1. bixbyite In2O3 (Ia-3, cubic), Ca_In center, charge +1, spin 1, on the In site with 6 O at a mean 2.18 Å, about Ci symmetry, nucleus: In with 6 O at 2.12 to 2.32 Å, 4.81 Å from the atom with the most spin, mean of 2 alike: PBEsol on HSE06 geometries (remark: a lower, rearranged state exists) ¹¹⁵In nuclear quadrupole coupling constant -89.7 MHz, net spin within the atom's Voronoi cell 0.002 electrons
2. InGaZnO4 (P2/m, monoclinic), Al_Ga–O_i, Ga and Zn ordered in rows, charge +1, spin 1/2, about Cs symmetry, nucleus: In with 6 O at 2.16 to 2.24 Å, 4.62 Å from the atom with the most spin: HSE06 hybrid DFT ¹¹⁵In nuclear quadrupole coupling constant 186 MHz, EFG asymmetry parameter η 0.53, net spin within the atom's Voronoi cell -0.001 electrons